Computed values

r2SCAN meta-GGA gives perovskite KMgF3 [Pm-3m] a volumetric mass density of 3.17 g/cm3, a formation energy with respect to competing phases of -24 meV atom⁻¹ and a cohesive energy (E_coh) of 4.62 eV per atom. In the lab, KMgF3 (Pm-3m) shows a density of 3.151 g/cm³ (perovskite, single crystal, 298 K, bulk density).
r2SCAN meta-GGA gives Ni3InN [Cmcm] a volumetric mass density of 8.38 g/cm3, a formation energy with respect to competing phases of 153 meV atom⁻¹, a cohesive energy (E_coh) of 4.21 eV per atom and a D(E_F) of 0.42 per eV per atom.
r2SCAN+rVV10 predicts that layered Li2MnO3 [C2/m] has a volumetric mass density of 4.00 g/cm3, a formation energy with respect to competing phases of -86 meV atom⁻¹ and a cohesive energy (E_coh) of 4.84 eV per atom. In experiments on Li2MnO3 (C2/m), the density is 3.9 g/cm³ (monoclinic).
r2SCAN meta-GGA gives CsMgP [P4/nmm] a volumetric mass density of 3.56 g/cm3, a formation energy with respect to competing phases of -145 meV atom⁻¹ and a cohesive energy (E_coh) of 2.71 eV per atom.
r2SCAN+U+rVV10 predicts that V2O5 [Cm] has a volumetric mass density of 3.85 g/cm3. Experiment gives V2O5 (Pmmn) a density of 3.357 g/cm³.
r2SCAN meta-GGA predicts that Ac2AsSe [R-3m] has a volumetric mass density of 7.76 g/cm3, a formation energy with respect to competing phases of -16 meV atom⁻¹, a cohesive energy (E_coh) of 5.14 eV per atom and a D(E_F) of 0.36 per eV per atom.
r2SCAN meta-GGA predicts that Gd6CrO12 [R-3] has a volumetric mass density of 7.58 g/cm3, a formation energy with respect to competing phases of 101 meV atom⁻¹ and a cohesive energy (E_coh) of 6.51 eV per atom.
r2SCAN meta-GGA gives NaCo2S2 [Pnma] a volumetric mass density of 4.19 g/cm3, a formation energy with respect to competing phases of 94 meV atom⁻¹, a cohesive energy (E_coh) of 3.89 eV per atom and a D(E_F) of 0.25 per eV per atom.
r2SCAN meta-GGA predicts that Ca2Al2Ge2Te [P3m1] has a volumetric mass density of 3.92 g/cm3, a formation energy with respect to competing phases of 60 meV atom⁻¹ and a cohesive energy (E_coh) of 3.89 eV per atom.
r2SCAN meta-GGA gives beta-MoSi2 [P6_222] a volumetric mass density of 6.33 g/cm3 and a cohesive energy (E_coh) of 5.43 eV per atom. As measured, it has a density of 6.32 g/cm³ (β, CrSi2 type).
r2SCAN meta-GGA gives Fe2Au [P4/nmm] a volumetric mass density of 12.31 g/cm3, a formation energy with respect to competing phases of 25 meV atom⁻¹, a cohesive energy (E_coh) of 4.23 eV per atom and a D(E_F) of 0.57 per eV per atom.
r2SCAN+U gives Sr5CaFe4O12 [Amm2] a volumetric mass density of 4.94 g/cm3 and a formation energy with respect to competing phases of 23 meV atom⁻¹.
r2SCAN meta-GGA predicts that Hf5ZrC6 [C2/m] has a volumetric mass density of 11.61 g/cm3, a formation energy with respect to competing phases of 2 meV atom⁻¹, a cohesive energy (E_coh) of 8.00 eV per atom and a D(E_F) of 0.12 per eV per atom.
r2SCAN meta-GGA predicts that Ca5Pd2Ge [I4/mcm] has a volumetric mass density of 3.81 g/cm3, a formation energy with respect to competing phases of 29 meV atom⁻¹, a cohesive energy (E_coh) of 3.44 eV per atom and a D(E_F) of 0.51 per eV per atom.
r2SCAN+rVV10 predicts that TcGa31Sn7Sb16AsTe8 [Cm] has a volumetric mass density of 5.55 g/cm3, a formation energy with respect to competing phases of 81 meV atom⁻¹, a cohesive energy (E_coh) of 3.17 eV per atom and a D(E_F) of 0.00 per eV per atom.
r2SCAN meta-GGA gives Sc10Pt4Cu3Ag3Sn6Sb4 [P2] a volumetric mass density of 7.63 g/cm3, a formation energy with respect to competing phases of 29 meV atom⁻¹, a cohesive energy (E_coh) of 4.61 eV per atom and a D(E_F) of 0.06 per eV per atom.
r2SCAN meta-GGA gives NaCa3SiS3 [Pban] a volumetric mass density of 2.41 g/cm3, a formation energy with respect to competing phases of 38 meV atom⁻¹ and a cohesive energy (E_coh) of 4.43 eV per atom.
r2SCAN+rVV10 gives Sr2Ca3V3O13 [P-1] a volumetric mass density of 3.76 g/cm3, a formation energy with respect to competing phases of -5 meV atom⁻¹ and a cohesive energy (E_coh) of 6.06 eV per atom.
r2SCAN+U predicts that Co3V2O8 [Cmce] has a volumetric mass density of 4.69 g/cm3 and a formation energy with respect to competing phases of -27 meV atom⁻¹. Measurements on it find a density of 4500 kg/m³, or 4.5 g/cm³.
r2SCAN meta-GGA predicts that perovskite LaYO3 has a volumetric mass density of 6.00 g/cm3, a formation energy with respect to competing phases of 16 meV atom⁻¹ and a cohesive energy (E_coh) of 7.08 eV per atom.
r2SCAN meta-GGA gives Mn3Al2B [P4132] a volumetric mass density of 5.27 g/cm3, a formation energy with respect to competing phases of 144 meV atom⁻¹, a cohesive energy (E_coh) of 4.07 eV per atom and a D(E_F) of 0.51 per eV per atom.
r2SCAN meta-GGA predicts that Mn5AlB4 [Pmmm] has a volumetric mass density of 5.93 g/cm3, a formation energy with respect to competing phases of 88 meV atom⁻¹, a cohesive energy (E_coh) of 4.80 eV per atom and a D(E_F) of 0.38 per eV per atom.
r2SCAN meta-GGA predicts that Bi2Si3O9 [P6_3/m] has a volumetric mass density of 5.56 g/cm3, a formation energy with respect to competing phases of 3 meV atom⁻¹ and a cohesive energy (E_coh) of 5.60 eV per atom.
r2SCAN meta-GGA gives InGa5S6 [Cm] a volumetric mass density of 3.88 g/cm3, a formation energy with respect to competing phases of 11 meV atom⁻¹ and a cohesive energy (E_coh) of 3.60 eV per atom.